We ran ωB97M-V/C-PCM//B3LYP-D4 on the breaking of the Hf-O bond by H3PO4(aq) in hafnium silicate modeled as the cluster Hf(OH)3-OSi(OH)3 (3 further explicit waters, etchant at 1 mol/L, a path on which the metal first binds the new group) (remark: this method missed its lab check; in ωB97M-V/SMD it lies below a neighboring minimum, so is no barrier from that side; includes the metal's uptake of water; the metal may hold too few waters; forms with a further bridge, which can be much lower, were left out) and found that its TS2 free energy referenced to the free reactants (H-transfer step, T = 25 °C) is -87.9 kJ/mol.

When the aqueous cleavage of the Si-O bond of Si(SiH3)3-OH (a cluster model of silicon) by HF (3 further explicit waters, etchant at 1 mol/L, associative path) is calculated with LC-ωPBE-D3(BJ)/SMD//B3LYP-D4 (remark: this method missed its lab check; in ωB97M-V/SMD it lies below a neighboring minimum, so is no barrier from that side), the free energy of the second transition state (Si–O bond breaking and 2 hydrogen transfers) with respect to the isolated reactants at 25 °C is 63.6 kJ/mol.

When the wet-etch step in which aqueous HF2⁻ and NH4⁺ together break the In-O bond of the In2O3 model In(OH)2(H2O)-OIn(OH)2(H2O) (3 further explicit waters, etchant at 1 mol/L, its parts already together, a path on which the metal first binds the new group) is calculated with r²SCAN-D4/SMD//B3LYP-D4 (remark: this method missed its lab check; no saddle was found, so a constrained structure stands in for it; in ωB97M-V/SMD it lies below a neighboring minimum, so is no barrier from that side; includes the metal's uptake of water; the metal may hold too few waters; forms with a further bridge, which can be much lower, were left out), the Gibbs free energy change ΔG on going from the separated reactants to the second TS (In–O scission) at 25 °C is -48.3 kJ/mol.

When acid hydrolysis of the Ga–P bond in the GaP cluster model Ga(OH)2(H2O)-PH2 by aqueous H3O⁺ (1 further explicit water, etchant at 1 mol/L, hydrolysis) is calculated with PBE0-D3(BJ)/SMD//B3LYP-D4 (remark: this method missed its lab check; in ωB97M-V/SMD it lies below a neighboring minimum, so is no barrier from that side; includes the metal's uptake of water; the metal may hold too few waters; with so few waters the separated reactants lie too high, so the etchant seems too reactive), the Gibbs free energy change ΔG on going from the separated reactants to the second TS (Ga–P scission) at 25 °C is 0.9 kJ/mol.